Calculated properties

| Formula | System | Functional | Remark | Shortest bond length Al-N [Å] | Longest bond length Al-N [Å] | Bond length Al-C (to the adsorbate) [Å] |
|---|---|---|---|---|---|---|
| AlN(0001) with 3/4 ML of F (1 ML = one per top-layer Al atom) | surface Al atom (bonded to 3 N, and to C of the adsorbate; 1.6 Å below the adsorbate-free surface's top heavy atom) beside reacted GaMe3 (split into C2H6Ga (on Al and F) and CH3 (on Al)), coverage 1.00 per nm² | r²SCAN+rVV10 | the slab has an unscreened polarization field; other products may be lower | 1.93 | 1.94 | 1.96 |